alpha-Al₂O₃ (R3̄c), beryllium-on-aluminum substitution, net charge +1, near-C3 geometry, strictly C1 by RPBE at r2SCAN's lattice → mean Be–O distance (defect Be to 3 O neighbours) 1.589 Å